Computed values

ZnPt9Mg2 (space group P4/mmm) | r2SCAN | imaginary dielectric function ε2 (interband only) at 3 eV: 12 | imaginary dielectric function ε2 (interband only) at 5 eV: 4.8
BaLaAuTe3 (space group P21/m) | HSE06 | calculated direct gap Eg^dir: 1.10 eV | calculated electronic band gap Eg with SOC included: 0.91 eV | calculated lowest direct bandgap including spin-orbit interaction: 1.02 eV